DFT results

Al<sub>3</sub>Sc in Pm-3m, solute Be atoms, rich limits from the elemental reference phases or the onset of spontaneous vacancy formation, neglecting secondary compound phases
functional: PBEsol on r2SCAN geometries
remark: the same calculation in r2SCAN missed its lab check
activation energy for Al-vacancy-mediated diffusion at equilibrium under Al-rich conditions, referenced to the most stable site: 2.68 eV
Sc-rich equilibrium activation enthalpy of diffusion via V_Al, with its most stable site as the zero of energy: 2.04 eV